First-principles data

At the DFT (PBEsol) level, zinc-blende ZnS [F-43m] (-0.5% biaxial strain in the (111) plane) shows a strain energy E_s of 0.539 meV/atom and an avg. in-plane stress (+ = tension) of -0.851 GPa.
According to PET-OMAD-S+D3(BJ) (machine-learned potential), orthorhombic NbKO3 (ε_[100] = +1%, uniaxial) has a strain energy E_s of 1.172 meV/atom and a tension-positive uniaxial stress of 3.075 GPa.
At the PET-OMAD-S (machine-learned potential) level, orthorhombic Ca2Sr2As2O [Cmm2] (ε_biax = -1% in the (100) plane) shows a strain energy E_s of 1.762 meV/atom and an avg. in-plane stress (+ = tension) of -1.172 GPa.
According to DFT-LDA, trigonal MoWS2Se2 [P3m1] (ε_biax = +2.4% in the (0001) plane) (remark: doubtful: it includes the strain energy of another functional's geometry) has a strain energy E_s of 27.71 meV/atom.
At the MACE-MPA-0 (machine-learned potential) level, NbTiN2 [P4/mmm] (-1% biaxial strain in the (100) plane) shows a strain energy E_s of 2.811 meV/atom and an avg. in-plane stress (+ = tension) of -4.447 GPa.
At the Tersoff (force field) level, orthorhombic tridymite (SiO2) [C2221] (+1.5% uniaxial strain along [100]) shows a strain energy E_s of 0.806 meV/atom and a tension-positive uniaxial stress of 1.085 GPa.
According to DFT (PBEsol), rhombohedral In5Cl9 (indium chloride) [R-3c] (ε_biax = +1.2% in the (0001) plane) has a strain energy E_s of 0.583 meV/atom and an avg. in-plane stress (+ = tension) of 0.388 GPa.
According to MACE-MPA-0 (machine-learned potential), trigonal Au2CuGe3 (gold copper germanide) [P-3m1] ((0001)-plane biaxial strain: +1.5%, cell clamped out of plane) has a strain energy E_s of 4.608 meV/atom and an avg. in-plane stress (+ = tension) of 2.506 GPa.
At the r²SCAN+D3(BJ) level, tetragonal BiOBr (ε = +1.5% along [100], all other strain components zero) shows a strain energy E_s of 1.594 meV/atom and a tension-positive uniaxial stress of 1.820 GPa.
At the MACE-MPA-0 (machine-learned potential) level, tetragonal CoNiSi4 (cobalt nickel silicide) [P4/mmm] ((001)-plane biaxial strain: +2%, cell clamped out of plane) shows a strain energy E_s of 12.19 meV/atom and an avg. in-plane stress (+ = tension) of 6.927 GPa.
At the PET-MAD-S 1.6 (machine-learned potential) level, monoclinic GaAlO3 (gallium aluminum oxide) [Cm] (ε_[001] = -2%, uniaxial) shows a strain energy E_s of 3.667 meV/atom and a tension-positive uniaxial stress of -5.748 GPa.
According to Stillinger-Weber (force field), tetragonal ordered ZnS0.8Te0.2 [I-4m2] (ε_biax = +1.5% in the (001) plane) has a strain energy E_s of 3.960 meV/atom and an avg. in-plane stress (+ = tension) of 1.944 GPa.
At the CHGNet 0.3.0 (machine-learned potential) level, corundum V2O3 [R-3c] (applied [0001]–[1-100] shear of +3%) (remark: doubtful: it relaxed to a cell whose proportions differ from the given one's by over 8%) shows a strain energy E_s of 0.571 meV/atom and a tangential stress of 0.671 GPa.
According to SevenNet-l3i5+D3(BJ) (machine-learned potential), monoclinic Li2TaNbO6 (lithium tantalum niobium oxide) [C2] (ε = +3.6% along [010], all other strain components zero) has a strain energy E_s of 9.263 meV/atom and a tension-positive uniaxial stress of 6.908 GPa.
At the PET-OMat-S+D3(BJ) (machine-learned potential) level, tetragonal Ag4Na4SeSTe2 [I4mm] (ε_biax = +2.4% in the (001) plane) shows a strain energy E_s of 4.575 meV/atom and an avg. in-plane stress (+ = tension) of 1.306 GPa.
According to revPBE+D3, tetragonal ordered ZnS0.5Se0.5 [P-4m2] (ε_biax = +2.4% in the (110) plane) has a strain energy E_s of 4.740 meV/atom and an avg. in-plane stress (+ = tension) of 1.435 GPa.